| Compound | Space group | System | Theory | Remark | Lattice parameter along the a axis [Å] | Strain along the (0001) plane normal [%] |
|---|---|---|---|---|---|---|
| Cd1 F6 Pb1 | R3̄ | +3% biaxial strain parallel to (0001) | r2SCAN | doubtful | 5.471 | -2.229 |